Computed values

We ran HSE06 ΔSCF on r2SCAN geometries on an O atom (neighbours Ga at 1.96 Å (which has 4 O), Ga at 1.97 Å (4 O), In at 2.18 Å (5 O), In at 2.38 Å (6 O); 2.25 Å from the defect) at an O vacancy (charge +2; the missing O was bonded to 1 In and 2 Ga; nearest metals Ga at 2.1 Å, In at 2.3 Å, Ga at 3.1 Å, Ga at 3.5 Å and In at 3.6 Å) in amorphous indium gallium oxide with an atomic In:Ga ratio of 1:5 (remark: not checked against measurements; a learned potential made the glass; without the cell's charged background, about 0.2 eV higher per unit of positive charge) and found that its O 1s chemical shift in binding energy, referenced to the average of all O sites in the defect-free film is 1.16 eV.
We ran RPBE on rescaled r2SCAN geometries on an extra Br atom in amorphous Ti37Al27C36 (mean over cells, without zero-point energy) (remark: not checked against measurements; a most stable site has a host atom moved to another place, and a lower one may have been missed; a site's energy may be too low, if the glass itself settled; the chain of hops may not join up in DFT; the glass itself settled at a site, which makes this unsure; for H in metallic glasses such barriers are mostly above the measured ones; a learned potential made the glass) and found that its activation energy of the diffusion coefficient is 3.08 eV.
When monolayer SnSe in the SnS structure (at +4% biaxial strain, in a form that is relaxed from a start with the two planes slid opposite ways, and the metals close together between the chalcogens, on the polar form's lattice) is calculated with DFT (LDA) (remark: not checked against measurements), the ΔE vs. the polar structure is 299.16 meV per 4-atom cell.
We ran ωB97M-V/SMD//B3LYP-D4 on the aqueous oxidation of the Si-As bond of SiH2(OH)-AsH2 (a cluster model of arsenic-doped silicon) by peracetic acid with HF (3 more H2O in the explicit shell, preassociated etchant at 1 mol/L, alternative to the lowest route, oxidation via several elementary steps) (remark: this method missed its lab check; rough, as a constrained structure stands in for a saddle) and found that its Gibbs free energy barrier at 25 °C (largest rise from the reactants or any preceding minimum) is 90.3 kJ mol⁻¹.
We ran HSE06 on r2SCAN+rVV10 geometries on a bilayer of GaSe-type Ga2SSe (Se-Ga-Ga-S from the bottom) on ZrS2 in AbC BaaB stacking (anion positions in capital letters, lowest plane first, strained to remove the lattice mismatch) (remark: not checked against measurements) and found that its vacuum-aligned VBM (upper-side vacuum as zero, at 0.21 of the Γ-to-K path) is -6.573 eV, its VBM weight on layer 1 from the bottom is 8 %, its VBM weight on layer 2 from the bottom is 92 %, its CBM at M vs. vacuum (top surface) is -5.345 eV, its fraction of the CBM state localized on layer 1 from the bottom is 99 % and its fraction of the CBM state localized on layer 2 from the bottom is 1 %.
When the gas-phase protolysis Al(CH<sub>3</sub>CH(CH<sub>3</sub>)O)(CH<sub>3</sub>)<sub>2</sub> + N<sub>2</sub>H<sub>4</sub> → Al(CH<sub>3</sub>CH(CH<sub>3</sub>)O)(NH<sub>2</sub>NH)(CH<sub>3</sub>) + CH<sub>4</sub> is calculated with transition-state theory with Eckart tunneling on PBE0-D3(BJ)//ωB97X-D3(BJ) (remark: the same calculation in ωB97M-V missed its lab check on rates), the common logarithm of the high-pressure limiting rate coefficient in cm³ molecule⁻¹ s⁻¹ at 100 °C is -16.9, the common logarithm of the high-pressure limiting rate coefficient in cm³ molecule⁻¹ s⁻¹ at 200 °C is -16.6, the common logarithm of the high-pressure limiting rate coefficient in cm³ molecule⁻¹ s⁻¹ at 300 °C is -16.4 and the common logarithm of the high-pressure limiting rate coefficient in cm³ molecule⁻¹ s⁻¹ at 400 °C is -16.1.
We ran rev-vdW-DF2 on an ordered monolayer of the thiol C18H38S (R-SH → RS* + ½ H2, R = octadecyl) on bare (110)-oriented niobium surface (grafting density 3.72 molecules/nm², 2 per simulation cell) and found that its number of gauche torsions along the tails, N<sub>g</sub> is 0 per cell, its mean number of adsorbate–substrate bonds is 4 per molecule and its mean bonding distance between sulfur in the molecule and niobium in the surface is 2.60 Å.
When the reaction SiH3CH3* → CH3* + SiH3* on Si-terminated CoSi2(111) precovered with 2.7 Me-amd per nm² (1.49 nm² cell, Me-amd: N,N'-dimethylacetamidinate) is calculated with rev-vdW-DF2 (remark: this method missed its lab check on clean surfaces' barriers; the layer has a lower arrangement that the search missed; counts from the reactant's rearranged layer; the top may be too high, as its layer is in a higher form than the reactant's; the barrier may be too low, as DFT didn't follow the whole path), the apparent activation energy relative to the gas-phase reactant is 1.63 eV.
We ran HSE06 ΔSCF on r2SCAN+rVV10 geometries on a C atom (in C4H10AlO; bonded to 3 H and Al) of the adsorbed product of the step O-H* + AlMe2(OiPr) → O-AlMe(OiPr)* + CH4 on OH-covered β-Ga<sub>2</sub>O<sub>3</sub>(010) (terminal hydroxyl density 5.8 nm⁻², bridging hydroxyl density 5.8 nm⁻²) (at a coverage of 0.73/nm²) (remark: its lab check passed, but had no case like this; the product may have lower forms) and found that its E<sub>B</sub>(C 1s) (adsorbate-free surface E<sub>vac</sub> = 0, calibrated to one experimental line) is 288.39 eV.
We ran LC-ωPBE-D3(BJ)/SMD//B3LYP-D4 on cleavage of Si-O in Si(C<sub>6</sub>H<sub>5</sub>)(OH)<sub>2</sub>-OSiH<sub>3</sub> by H<sub>3</sub>PO<sub>4</sub> in water, Si(C<sub>6</sub>H<sub>5</sub>)(OH)<sub>2</sub>-OSiH<sub>3</sub> being a cluster model of either a low-k film or a silane monolayer (associative attack at 1 molar etchant, with 3 more water molecules included explicitly) (remark: this method missed its lab check) and found that its Gibbs free energy barrier at 25 °C (largest rise from the reactants or any preceding minimum) is 64.2 kJ mol⁻¹ and its log₁₀(k<sub>TST</sub>/s⁻¹) per bond (25 °C, [etchant] = 1 M) is 1.5.
When an In atom (bonded to 5 O; 3.92 Å from the defect) at interstitial H (charge -1; as H on metal; nearest metals In at 1.8 Å, In at 1.9 Å, Zn at 2.8 Å, Ga at 2.9 Å and Zn at 3.2 Å) in amorphous InGaZnO_x (In/Ga/Zn molar ratio 5/1/3) is calculated with DFT-r2SCAN (remark: not checked against measurements; a learned potential made the glass; usually not the lowest form at this charge; without the cell's charged background, about 0.2 eV higher per unit of positive charge; with the core hole its sign may differ), the initial-state contribution to the In 1s binding energy shift from the average over In atoms in the defect-free film is 0.33 eV and the initial-state contribution to the In 1s binding energy shift, referenced to the same atom with no defect present is -0.01 eV.
We ran RPBE ΔSCF on r2SCAN+rVV10 geometries on a surface Ir atom (bonded to 9 Ir, and to Cl of the adsorbate; 1.2 Å below the adsorbate-free surface's top heavy atom; one of 3 alike) beside reacted SnCl4 (split into ClSn (on Ir) and 3 × Cl (on Ir)) on Ir(111), with a quarter layer of O in fcc hollows (2×2) (coverage 0.98 per nm²) (remark: its lab check passed, but had no case like this; other products may be lower) and found that its Ir 4f7/2 binding energy (referenced to the Fermi level, calibrated to one measured line) is 60.51 eV and its Ir 4f7/2 relative binding energy (substrate line set to zero) is -0.30 eV.
When a Ca atom occupying a Ga lattice site next to a Cd atom occupying a Ga lattice site in wurtzite GaN (lowest formation energy configuration for each q) is calculated with HSEsol (remark: not checked against measurements), the lowest principal value of the force dipole tensor at defect charge q = -1, Fermi level at the top of the valence band (positive when it dilates the crystal) is 21.0 eV, the intermediate principal component of the defect elastic dipole in charge state -1, Fermi energy at the valence-band maximum, positive for a defect that expands the host is 25.9 eV and the elastic dipole tensor, max. principal value (q = -1, E<sub>F</sub> at VBM, > 0 for expansion) is 26.2 eV.
When diffusion of subsurface N toward the Pt(111) surface (least strongly bound atom of the N adlayer (10.6 nm⁻², 5 per cell), from its lowest-energy site within 2.15 Å below the surface to its lowest-energy adsorption site, other adatoms remaining on the surface) is calculated with BEEF-vdW + harmonic transition-state theory on rescaled rev-vdW-DF2 geometries and vibrations (remark: not checked against measurements), the log₁₀ rate constant (s⁻¹) at 200 °C is -0.5, the log₁₀ rate constant (s⁻¹) at 300 °C is 1.9 and the log₁₀ rate constant (s⁻¹) at 400 °C is 3.5.
When the removal of one surface atom as TiO2(g) on rearranged form of bare C54-TiSi<sub>2</sub>(001), after adsorbing 23.0 O per nm² (A = 1.57 nm² per surface cell) is calculated with RPBE//r2SCAN+rVV10 (remark: not checked against measurements; a rebuilt layer, which a real surface needn't reach; an upper bound), the energy required for removal at the least strongly held site found, any ligands being taken from the surface is 7.58 eV.
When the aqueous cleavage of the Si-O bond of Si(CH3)(OH)2-OSiH3 (a cluster model of a low-k organosilicate) by water (helped by acetic acid) (3 further explicit waters, etchant at 1 mol/L, associative path) is calculated with PBE0-D3(BJ)/SMD//B3LYP-D4 (remark: this method missed its lab check), the Gibbs energy change ΔG for forming the prereaction complex from the separated reactants at 25 °C is 10.9 kJ mol⁻¹, the Gibbs free energy change for forming the intermediate adduct from the separated reactants at 25 °C is 72.2 kJ mol⁻¹, the free energy of the second transition state (Si–O bond breaking and 2 hydrogen transfers) with respect to the isolated reactants at 25 °C is 87.8 kJ mol⁻¹ and the ΔG of the product complex vs. separated reactants (25 °C) is 17.3 kJ mol⁻¹.
When an Al atom occupying a Si lattice site next to the F interstitial in alpha-quartz SiO<sub>2</sub> (spin-polarized, total moment 1 μB at charge state +1 and 0 μB at charge state 0) is calculated with DFT-r2SCAN (remark: the same atoms are lower as another defect; one charge would lose its carrier to a band; depends on the cell's size; such barriers missed their lab check, and real ones can be far lower), the hole capture barrier E<sub>b</sub> (classical, CCD, initial charge state q = 0) is 0.22 eV.
When bulk α-PbO2-type (Pbcn) GeO2 is calculated with LDA on r2SCAN+rVV10 geometries (remark: not checked against measurements), the relative energy with respect to the bulk rutile phase (P42/mnm) is 91.3 meV per cation.
We ran DFT-r2SCAN on BeSe in F-43m ([111] tensile deformation with full transverse and shear relaxation) and found that its lateral strain normal to both the tensile axis and [1-10] at 1% elongation is -0.2 %, its lateral strain normal to both the tensile axis and [1-10] at 2.5% elongation is -0.4 %, its lateral strain normal to both the tensile axis and [1-10] at 5% elongation is -0.7 %, its lateral strain normal to both the tensile axis and [1-10] at 7.5% elongation is -1.0 %, its lateral strain normal to both the tensile axis and [1-10] at 10% elongation is -1.2 % and its lateral strain normal to both the tensile axis and [1-10] at 12.5% elongation is -1.3 %.
We ran HSE06-D3(BJ)//r2SCAN+rVV10 on the reaction Al* + F* + HCl(g) → AlCl* + HF(g) at a top Al atom (originally bonded to 3 F and 3 O) on α-Al<sub>2</sub>O<sub>3</sub>(0001) slab with a fluorinated surface holding 10.2 F per nm² (restructured surface, 1.37 nm² supercell) (remark: not checked against measurements; the surface has many rebuilt forms, and lower ones may exist) and found that its ΔE<sub>uptake</sub> of the ligand is -0.14 eV.
When a freestanding [100]-oriented nanowire, 0.81 nm in diameter, of Al<sub>3</sub>Hf in I4/mmm (D0_22, 12-atom repeat unit (Al<sub>9</sub>Hf<sub>3</sub>)) is calculated with DFT-r2SCAN, the fraction of bulk bonds broken in the ideal cut (bond cutoff 3.33 Å) is 36 % and the fraction of undercoordinated atoms in the ideal bulk-cut structure is 100 %.
When Ag on Si's site in zinc-blende SiGe in F-43m (an ordered alloy, charge +1, spin 1, about Cs symmetry, nucleus: Si with 4 Ge at 2.40 Å, 10.05 Å from the atom with the most spin, mean of 2 alike) is calculated with r2SCAN on HSE06 geometries (remark: the isotropic part lacks core polarization), the A<sub>iso</sub>(²⁹Si) is -4.77 MHz and the anisotropic ²⁹Si hyperfine constant b (A∥ = a + 2b) is -1.22 MHz.
When an O atom (neighbours Zn at 2.03 Å (which has 4 O), In at 2.06 Å (3 O), In at 2.08 Å (5 O); 5.52 Å from the defect) at an O vacancy holding one H (charge 0; as H on metal; the missing O was bonded to 1 In, 1 Ga and 1 Zn; nearest metals In at 2.1 Å, Zn at 2.1 Å, Ga at 3.0 Å, Ga at 3.5 Å and Zn at 3.7 Å) in reduced-density amorphous InGaZnO<sub>4</sub> (ρ = 4.75 g cm⁻³) is calculated with DFT-r2SCAN (remark: a learned potential made the glass; this form is never the stable one in HSE06), the atomic s spin population ρ<sub>s</sub> in the PAW sphere is 0.008 electrons and the p spin population ρ<sub>p</sub> inside the atom's PAW sphere is 0.111 electrons.
We ran LDA on r2SCAN+rVV10 geometries on a free-standing HfO<sub>2</sub> slab (parent phase: antipolar orthorhombic Pbca, orientation: (010), cation layers: 6) (H<sub>2</sub>O adsorbed on both surfaces at 5 per 50 Å² each, indexed to lattice parameters 10.0, 5.2 and 5.0 Å) (remark: the same calculation in r2SCAN+rVV10 missed its lab check; the bare film is only metastable) and found that its E<sub>ads</sub> per H<sub>2</sub>O on the clean slab (negative if exothermic) is -1.732 eV.
We ran DFT-r2SCAN on P on C's site next to interstitial H in 4H-SiC in P63mc (on the hexagonal site of C, net spin 0 μB at charge +2 and 1 μB at charge +1, in a metastable form at charge +2) (remark: one charge is never the lowest (negative U); the pair isn't bound at some charges; this method missed its lab check) and found that its E(+1/+2) - E<sub>VBM</sub> is 1.16 eV and its E<sub>CBM</sub> - E(+1/+2) is 1.45 eV.
We ran PBEsol on r2SCAN geometries on interstitial Be in HfB2 in P6/mmm (remark: not checked against measurements; may not be converged with the cell's size; it pushes an atom of B off its site) and found that its Be defect formation energy (reference: elemental bulk Be) is 6.50 eV.
When gaseous Hf(SiH3)(NMe2)3 (name: tris(dimethylamido)(silyl)hafnium) is calculated with ωB97M-V//ωB97X-D3(BJ), the N 2p AO contribution to the ionized MO (vertical ionization) is 66 %, the H 1s AO contribution to the ionized MO (vertical ionization) is 18 %, the Hf 5d AO contribution to the ionized MO (vertical ionization) is 8 % and the r.m.s. radius of the orbital that loses an electron on vertical ionisation is 1.7 Å.
When a C atom (bonded to 1 C at 1.51 Å and 3 Si at 1.95 to 1.99 Å; 1.6 Å from the defect's centre; 2.4 Å into the 4H-SiC from the interface) at a Si vacancy (charge +2; 3.8 Å into the 4H-SiC from the interface) in a stack of SiO<sub>2</sub>/4H-SiC(11-20) is calculated with DFT-HSE06 (remark: one small model of the interface; atoms move off their sites), the IAO partial charge on C in the ground state is -0.75 e.
We ran RPBE on r2SCAN geometries on an additional tin atom in the amorphous Ta<sub>40</sub>W<sub>35</sub>Si<sub>25</sub> matrix (seeded in the largest open-volume sites and relaxed, site-averaged) (remark: the same calculation in r2SCAN missed its lab check; a learned potential made the glass; single hops understate the barrier to diffusion) and found that its lowest single-hop migration barrier is 1.73 eV.
When the recoil ejection of CuCl from the surface of copper (111) (clean starting surface, added chlorine coverage 18.2 nm⁻²) (collective kick of the CuCl unit (shared ligands in) along the surface normal, outward, 1 Cu–Cu, 3 Cu–Cl and 2 Cl–Cu bonds to the surface, Cu at −1.75 Å relative to the highest atom, 0.66 nm² cell, 0 K) is calculated with RPBE on r2SCAN geometries (remark: the same calculation in r2SCAN missed its lab check on differences between elements' cohesive energies), the rigid separation energy of neutral CuCl from the surface (no atoms relaxed) is 2.03 eV.
When boundary diffusion of Mo in hcp Ru along the (11-22)[1-100] symmetric tilt boundary is calculated with DFT-r2SCAN (remark: this method missed its lab check), the energy of Mo in the substitutional position above its ground-state configuration there is 0.00 eV and the relative energy of the substitutional Mo–vacancy pair on Ru sites, referenced to the most stable Mo state there is 2.22 eV.
We ran LAK on r2SCAN geometries on an O atom (bonded to 3 In and 1 Ga; 3.66 Å from the defect) at an O vacancy (charge +2; the missing O was bonded to 2 In and 1 Ga; nearest metals In at 2.2 Å, In at 2.2 Å, Ga at 2.9 Å, In at 3.1 Å and Ga at 3.2 Å) in amorphous indium gallium oxide with an atomic In:Ga ratio of 2:1 (remark: such values missed their lab check; a learned potential made the glass) and found that its NQCC C_Q for ¹⁷O is -2.57 MHz.